chlorinated monoclinic HfO2(-111), with 2.3 terminal Cl and 6.9 bridging Cl per nm², recoil ejection of HfCl from the surface, kick along the outward normal to the group HfCl as a whole with ligands that it shared with its neighbours, which has 6 Hf-O, 1 Hf-Cl and 1 Cl-Hf bonds to the surface and whose Hf lies 2.88 Å below the highest atom, 1.31 nm² cell at 0 K; r2SCAN; mean Hf-O bond length between it and the substrate before the kick: 2.13 Å; pre-recoil Hf–Cl bond distance between the kicked species and the surface: 3.28 Å; pre-recoil Cl–Hf bond distance between the kicked species and the surface: 2.56 Å; Hf–Cl distance inside the group before the recoil kick: 2.56 Å; total Bader charge of the group before recoil: 1.96 e; q(Hf) of the kicked atom (Bader partitioning, before recoil): 2.60 e